Calculated properties

Crystal	Symmetry	System	Functional	Remark	(-3/-4) charge transition level above the VBM [eV]	(-3/-4) charge transition level below the CBM [eV]
polar orthorhombic HfO2	Pca21, No. 29	point defect V_Hf, net spin 1 μB at charge -3 and 0 μB at charge -4, in a metastable form at charge -4	HSE06	one charge is never the lowest (negative U)	1.91	4.18